Simulation summary

When Au6In2Ga in P-3m1 is calculated with r2SCAN, the Ga 4s orbital occupancy per atom is 1.4, the Ga 4s-band center vs. E_F (occupied states) is -6.70 eV, the Ga 4p orbital occupancy per atom is 2.1 and the Ga 4p-band center vs. E_F (occupied states) is -4.28 eV.

When LuAg(CO₃)₂ in #15 is calculated with HSE06, the theoretical minimum direct band gap is 4.92 eV and the theoretical SOC-corrected band gap is 4.87 eV.

When TiRhIr₂Al₄ in #166 is calculated with r2SCAN, the mean atoms-in-molecules (AIM) basin volume for Ti is 10.7 Å³, the mean atoms-in-molecules (AIM) basin volume for Rh is 20.5 Å³, the mean atoms-in-molecules (AIM) basin volume for Ir is 29.0 Å³ and the mean atoms-in-molecules (AIM) basin volume for Al is 5.5 Å³.

We ran r2SCAN+U on Li₂NiMn₂O₆ in #64 and found that its Ni quadrupolar coupling constant C_Q (absolute value) is 13.7 MHz, its highest nuclear quadrupole resonance frequency of nickel is 6.88 MHz, its V_zz at the Mn nucleus is 2.45 ×10²¹ V/m², its EFG asymmetry parameter η at the Mn site is 0.38, its Mn quadrupolar coupling constant C_Q (absolute value) is 19.5 MHz and its highest nuclear quadrupole resonance frequency of manganese is 5.71 MHz.